Q: What does optB88-vdW//rev-vdW-DF2 give for SiI<sub>2</sub>N(C(CH<sub>3</sub>)(NCH<sub>3</sub>))(CH<sub>3</sub>) adsorbed on Si-terminated NiSi<sub>2</sub>(111) (remark: the same calculation in rev-vdW-DF2 missed its lab check)?
A: The formation energy relative to CH<sub>4</sub>(g), NH<sub>3</sub>(g), SiH<sub>4</sub>(g), HI(g) and H<sub>2</sub>(g) is 0.75 eV.

Q: What does r2SCAN+rVV10 give for a single Co adatom on Ru(0001), with a full layer of H in fcc hollows (remark: this method missed its lab check on metal adatoms)?
A: The adatom binding energy relative to the free atom (negative = bound) is -3.163 eV.

Task: estimate the HISS + one-dimensional multiphonon theory with HSE06 coupling result for substitutional sodium on the hafnium site (Na<sub>Hf</sub>) in monoclinic HfO<sub>2</sub> [No. 14] (spin state with total moment 1 μB for defect charge 0 and 0 μB for defect charge -1, metastable form of the defect at charge -1) (remark: one vibration describes it poorly; the host also self-traps holes; from an extrapolated curve; near or past the s-wave limit, so it only shows fast capture; such values missed their lab check badly, and real capture can be far faster).
Answer: direct multiphonon hole capture cross-section at 300 K, charge state -1 1.3e-12 cm²

Task: estimate the r2SCAN+rVV10 result for a short-circuited TiN(111)/Hf<sub>0.5</sub>Zr<sub>0.5</sub>O<sub>2</sub>(001)/TiN(111) capacitor with a polar Pca2_1 film and Ti-terminated electrodes (10 cation planes thick, ordered alloy, rock-salt TiN strained to fit the film, abrupt single-domain model, polarization counted from cubic fluorite, planes counted from the interface that the polarization points away from) (remark: not checked against measurements; the film became distorted at an interface).
Answer: out-of-plane polar off-centering of cations relative to anions in cation plane 8 0.27 Å and out-of-plane polar off-centering of cations relative to anions in cation plane 9 0.18 Å